Crystal & Symmetry & Case & Theory & Remark & Result \\
\hline
Eu2Au4ZnGaIn2 & C222, #21 & - & MACE-MPA-0 (machine-learned potential) & - & lowest optical phonon frequency at Γ (imaginary shown as negative) 33.84 1/cm \\
In5N2PAs2 & R3m, #160 & (0001) in-plane biaxial strain of +2.4%, no out-of-plane cell relaxation & HISS & - & electronic density of states near the Fermi level (within about 0.2 eV) 0.048 states/eV per atom; strain energy 14.12 meV/atom; mean in-plane stress (negative in compression) 4.115 GPa \\
In2Al5P3As4 & R3m, #160 & - & DFT (PBEsol) & - & calculated E_g (direct) 1.409 eV \\
MnFe7N2 & I4/mmm, #139 & - & rev-vdW-DF2 & not the ground state & magnetization M 1.9 μB per atom \\